Calculations on zinc-blende AlAs (space group F-43m) with DFT (PBE) yield a m_e* of 0.32 mₑ. As measured, it has an electron mass of 0.35 m_e (density-of-states, approximate).
With AM05, we obtain for zinc-blende BeSe (space group F-43m) (-0.75% biaxial strain in the (001) plane) a m_e* of 0.34 mₑ.
Calculations on ordered In0.5Al0.5P0.5As0.5 (space group #25) (-1.5% equibiaxial strain in (001), other strain components zero) with r²SCAN+D4 yield a m_e* of 0.30 mₑ.
Calculations on rock-salt KBr (space group Fm-3m) with DFT (PBEsol) yield a m_e* of 0.37 mₑ. As measured, it has an electron mass of 0.71 m_e (rock salt, polaron mass).
With mBJ, we obtain for rock-salt BaTe (space group #225) a m_e* of 0.43 mₑ.
With r2SCAN meta-GGA, we obtain for AlBN2 (space group P-4m2) (+3% shear strain between [001] and [100]) a m_e* of 0.42 mₑ.
With RPBE, we obtain for rhombohedral KNbO3 ((0001) plane strained biaxially by -0.75%) a m_e* of 1.22 mₑ.
With DFT (PBEsol), we obtain for InAl2BN4 (space group #111) (+2% strain along the [001] axis, no transverse cell relaxation) a m_e* of 0.26 mₑ.
With r2SCAN meta-GGA, we obtain for half-Heusler ScNiSb (pressurized to 10 GPa) a m_e* of 0.77 mₑ.
With DFT (PBEsol), we obtain for ordered Ge0.25Si0.75 (space group #156) (-1.5% strain along the [0001] axis, no transverse cell relaxation) (remark: doubtful: the gap is so narrow that the bands may be inverted) a m_e* of 0.27 mₑ.
With r2SCAN meta-GGA, we obtain for Al3PAs2 (space group #156) ((10-10) plane strained biaxially by -1%) a m_e* of 0.32 mₑ.
With DFT (PBEsol), we obtain for antifluorite Li2Te (space group #225) a m_e* of 0.34 mₑ.
With r2SCAN meta-GGA, we obtain for rock-salt AgCl (space group Fm-3m) a m_e* of 0.29 mₑ. In experiments on it, the electron mass is 0.43 m_e.
With DFT (PBEsol), we obtain for KZnP (space group #187) a m_e* of 0.14 mₑ.
Calculations on wurtzite Si0.5Ge0.5 ((0001) plane strained biaxially by -0.8%) with LDA+SOC (remark: doubtful: the gap is so narrow that the bands may be inverted) yield a m_e* of 0.25 mₑ.
With LAK, we obtain for ZnTe (space group F-43m) (-0.5% biaxial strain in the (001) plane) a m_e* of 0.11 mₑ. As measured, unstrained ZnTe (cubic (Td), F-43m) has an electron mass of 0.12 m_e (single crystal).